Simulation summary

Q: What does r2SCAN+rVV10 give for Fddd TiGe2(111) on Pm-3m ScRh3(100)?
A: The work of separation is 4.11 J/m², the shortest distance across is 2.35 Å and the contact potential is -0.494 eV.